DFT results

Compound; Space group; System; Functional; Remark; Result
Y2Ni2Te; P-6m2; -; HSE06; -; heat of formation -0.9 eV per atom
PbSi3; Fmm2; -; vdW-DF2; -; DOS near EF (about ±0.2 eV) 0.048 states/eV per atom
HfPtSi; P6_3mc; -; PET-OMat-S (machine-learned potential); -; wavenumber of the lowest-lying optical phonon at the Brillouin zone centre (negative if imaginary) 79.50 cm-1
Ga2BP3; Cmc21; -0.75% uniaxial strain along [010]; r²SCAN; -; "wavenumber of the lowest-lying optical phonon at the Brillouin zone centre (negative if imaginary) 103.6 cm-1; mean high-frequency relative permittivity 9.730; orientationally averaged refractive index in the long-wavelength limit 3.119"
Pb4CoCuAg2N2; I4/mmm; -; r²SCAN; without LO-TO splitting; top zone-centre optical mode 943 cm-1
AgZrZn2; Amm2; -; LDA; -; volume 16 Å3/atom
BaNb2F6; P-31m; -; PET-MAD-S 1.6 (machine-learned potential); -; heat of formation -3.0 eV per atom
Ga2S2Te; I4_1md; -; mBEEF; -; calculated bandgap energy 2.6 eV
WPt5; P-62m; at 3 GPa; HSE12s; -; volume 15 Å3/atom
Ti2MoNi; P4/mmm; -; PBEsol; -; "mean ρ0 × λ over crystal directions 9.210 10⁻¹⁶ Ω m²; product of resistivity and electron mean free path in the ab plane 7.809 10⁻¹⁶ Ω m²; ρλ product along [001] 14.36 10⁻¹⁶ Ω m²; ν (Hill average) 0.371; aggregate compressional wave velocity VP 5.748 km/s; vt (polycrystal) 2.600 km/s"
La2PdZnO6; R-3; -; RPA@r2SCAN; doubtful: it includes the strain energy of another functional's geometry; heat of formation -2.4 eV per atom
LiHfRhSi; F-43m; -; HSE06; -; heat of formation -0.9 eV per atom